Simulation summary

RPBE gives a lone molybdenum adatom at a close-packed step on Mo(110) whose edge has silicon in every second site (remark: the same calculation in r2SCAN+rVV10 missed its lab check on metal adatoms; the adatom is metastable, as it's lower once it enters or rearranges the surface; the added element's arrangement is assumed) an adsorption energy at the step foot, relative to the free atom (negative = bound) of -4.959 eV.